Computed values

SnSSe, sheet, +2.4% biaxial strain in its plane by DFT (PBEsol) (remark: without LO-TO splitting) -> highest zone-center phonon frequency 310 cm-1
L10 NiFe (P4/mmm), +1% uniaxial strain along [001] by DFT (LDA) -> calculated band gap 0.00 eV